First-principles data

Ta6SnPb in Pm-3, cubic was studied in PET-OMat-S (machine-learned potential), where its highest zone-center phonon frequency of the computed cell equals 197.8 cm^-1.
CuAu-ordered Ga2SbAs was studied in DFT-LDA, where its highest zone-center phonon frequency of the computed cell equals 242.9 cm^-1.
Within r2SCAN meta-GGA, Cr3CuC in Pm-3m, cubic is found to have a highest zone-center phonon frequency of the computed cell of 812.5 cm^-1.
Within r2SCAN meta-GGA, Y2Sc3Al2InN8 in Pmm2, orthorhombic is found to have a highest zone-center phonon frequency of the computed cell of 719.8 cm^-1.